First-principles data

| Formula | Space group | Case | experiment | Functional | Remark | Result |
|---|---|---|---|---|---|---|
| CsKTeCl₆ | F4̄3m | uniaxially strained by +2% along [110] | - | PBEsol | doubtful | mh* (harmonic average over directions) 2.474 m_e |
| zirconium(IV) nitride (Zr₃N₄) | I4̄3d | - | - | PBE | doubtful | mh* (harmonic average over directions) 1.268 m_e |
| CuAlCl₂Br₂ | Cm | - | - | PBE+D3(BJ) | doubtful | mh* (harmonic average over directions) 2.797 m_e |
| SnGeSiN4 | Cm | -0.5% biaxial strain in the (001) plane | - | PBEsol | - | mh* (harmonic average over directions) 0.646 m_e; strain energy per atom 0.988 meV/atom; average of the two in-plane principal stresses (tension taken as positive) -2.803 GPa |
| YCuSe₂ | P2₁/c | biaxial ε∥ = -1.5%, (100) plane | - | PBEsol | - | mh* (harmonic average over directions) 0.330 m_e; strain energy per atom 4.148 meV/atom; average of the two in-plane principal stresses (tension taken as positive) -2.167 GPa |
| cubic perovskite cesium tin bromide | - | - | - | LDA | doubtful: the gap is so narrow that the bands may be inverted | mh* (harmonic average over directions) 0.026 m_e |
| ordered Si₀.₅Ge₀.₅ | P3̄m1 | - | - | r2SCAN | - | mh* (harmonic average over directions) 0.193 m_e |
| YScSi₂O₇ | C2 | - | - | PBE | doubtful | mh* (harmonic average over directions) 2.422 m_e |
| Sr₂HfZrO₆ | P4/mmm | under 5 GPa pressure | - | PBEsol | doubtful | mh* (harmonic average over directions) 1.197 m_e |
| YLuSe₂F₂ | R3̄m | biaxial ε∥ = +1.6%, (0001) plane | - | r2SCAN+D3(BJ) | - | mh* (harmonic average over directions) 0.445 m_e |
| ordered Ge₀.₅Si₀.₅O₂ | I4̄ | - | - | PBEsol | doubtful | mh* (harmonic average over directions) 5.837 m_e |
| YSc₂N₃ | P2/m | - | - | SCAN | - | mh* (harmonic average over directions) 0.357 m_e |
| CsRbSnF₆ | P3m1 | +2% biaxial (101̄0) strain at constant perpendicular cell length | - | GLLB-SC | - | mh* (harmonic average over directions) 2.772 m_e |
| AlB2N3 | Imm2 | - | - | WC | - | mh* (harmonic average over directions) 0.766 m_e |
| HfTiO4 | P-4m2 | at 12 GPa | - | GLLB-SC | doubtful | mh* (harmonic average over directions) 1.639 m_e |
| scheelite-type silver pertechnetate | - | uniaxially strained by +1% along [001] | - | r2SCAN+SOC | doubtful | mh* (harmonic average over directions) 2.342 m_e |
| In2GeSiO7 | Cm | -3% biaxial strain in the (001) plane | - | r2SCAN | - | mh* (harmonic average over directions) 1.706 m_e |
| Li₄ZrTiSi₂O₁₀ | P4mm | +2.4% biaxial (001) strain at constant perpendicular cell length | - | LAK | - | mh* (harmonic average over directions) 1.636 m_e; strain energy per atom 10.98 meV/atom; average of the two in-plane principal stresses (tension taken as positive) 7.138 GPa |
| Hf₂IrAgSn₂ | R3m | uniaxially strained by -1.6% along [11̄00] | - | LDA | - | mh* (harmonic average over directions) 0.537 m_e; strain energy per atom 2.999 meV/atom; axial stress under uniaxial loading (tensile positive) -2.868 GPa |
| Ag₃PO₃ | R3c | - | - | PBE+D3 | - | mh* (harmonic average over directions) 0.634 m_e |
| rock-salt NaBr | Fm-3m | at 3 GPa | NaBr (cubic, Fm-3m) at ambient pressure: melting point 755 °C | r2SCAN | - | mh* (harmonic average over directions) 0.928 m_e; melting point 1493 K |
| PtSe2 | - | sheet | - | LAK | - | mh* (harmonic average over directions) 2.774 m_e |
| La5YO9 | R3 | +2.4% biaxial strain in the (0001) plane | - | PBEsol | - | mh* (harmonic average over directions) 2.071 m_e |
| cesium magnesium fluoride (CsMgF₃) | Pm3̄m | uniaxially strained by +3% along [111] | - | WC | - | mh* (harmonic average over directions) 1.260 m_e |